Simulation summary

CuRe2Co3Si3 (Amm2, No. 38); r2SCAN; average distance from Cu to its 15 nearest neighbors 2.753 Å